Simulation summary

Formula  Symmetry  Case  Theory  Heat of formation [eV/atom]
hexagonal B<sub>4</sub>Os<sub>3</sub>Sc  P6<sub>3</sub>/m  -  r²SCAN  -0.36
Hf3Pb2C2  R-3m  -  r²SCAN  -0.68
KFe2F7  I4/mmm  -  r2SCAN+U  -2.67
hexagonal KPtTl  P6<sub>3</sub>/mmc  -  GGA-PBE  -0.10
orthorhombic B<sub>2</sub>Be<sub>2</sub>Ni  Pmmn  -  GGA-PBE  0.13
rhombohedral Br<sub>3</sub>PbTl  R-3  -  r2SCAN+rVV10  -0.97
Cs2GeRnF6  I4/mmm  -  r2SCAN+rVV10  -2.74
tetragonal As<sub>2</sub>HfLu  P-4m2  -  r²SCAN  -0.80
TiRuAs  Ima2  -  r²SCAN  -0.79
rhombohedral F<sub>7</sub>KW  R3m  -  GGA-PBE  -2.75
orthorhombic La<sub>10</sub>Ni<sub>2</sub>Sb<sub>5</sub>  Amm2  spin-paired calculation  r²SCAN  -0.91
tetragonal N<sub>4</sub>V<sub>5</sub>  I4/m  -  r²SCAN  -1.17
tetragonal CaIrSi<sub>3</sub>  I4mm  -  GGA-PBE  -0.63
orthorhombic CFN<sub>2</sub>Sc  Pmmm  -  r²SCAN  -1.75
YbMnSi  Pnma  -  r²SCAN  -0.57
rhombohedral Cd<sub>2</sub>Hf<sub>9</sub>Li<sub>3</sub>Mg<sub>4</sub>  R3  -  r²SCAN  0.17